Calculated properties

According to DFT (PBEsol), Nb7Au in P4/mmm (at 4 GPa) has an electronic density of states near the Fermi level (within about 0.2 eV) of 0.869 states/eV per atom.
According to optB88-vdW, BS<sub>3</sub>Y in C2/m has an atomic volume of 18.1 Å³ per atom.